Calculated properties

compound  symmetry  functional  result
AgAl₂AuTi₂  P6̄m2  GGA-PBEsol  elastic constant C33 178.2 GPa; elastic constant C44 49.78 GPa; Drude plasma energy (mean over directions) 3.862 eV; Drude plasma energy (in the basal plane) 2.399 eV; Drude plasma energy (along c) 5.765 eV; resistivity times mean free path, ρλ (mean over directions) 10.79 10⁻¹⁶ Ω m²
BaHg₃La₂  P4/mmm  GGA-PBEsol  elastic constant C33 64.40 GPa; elastic constant C44 23.19 GPa; Poisson's ratio (Hill average) 0.323; longitudinal speed of sound in a polycrystal 2.720 km/s; transverse speed of sound in a polycrystal 1.390 km/s; elastic Debye temperature 148.9 K